Computed values

* Li2UN2(11-20) [P-3m1], 6.9 Å slab: PBEsol+SOC surface energy 1.3 J/m²
* TaNbW6(010) [Imm2], 11.2 Å slab: OFR2 (remark: doubtful: it includes the strain energy of another functional's geometry) surface energy 3.3 J/m²
* La2RuPd [Fm-3m], (110) surface, 7.5 Å film: DFT-HSE06 (remark: doubtful: it includes the strain energy of another functional's geometry) surface energy 1.0 J/m²
* Lu4Hf3O12 [P-1], (010) surface, 12.1 Å film: SevenNet-l3i5 (machine-learned potential) surface energy 1.3 J/m²
* Sr2Ca(110) [I4/mmm], 8.7 Å slab: HSE12 (remark: doubtful: it includes the strain energy of another functional's geometry) surface energy 0.4 J/m²
* AgS2(001) [Pa-3], 12.2 Å slab: HISS+SOC (remark: doubtful: it includes the strain energy of another functional's geometry) surface energy 0.2 J/m²
* Cs2Ge3Te5(010) [C2/m], 6.5 Å slab: DFT-r2SCAN surface energy 0.2 J/m²
* Ti4RuFe3(110) [P4/mmm], 8.4 Å slab: DFT-HSE06 (remark: doubtful: it includes the strain energy of another functional's geometry) surface energy 3.2 J/m²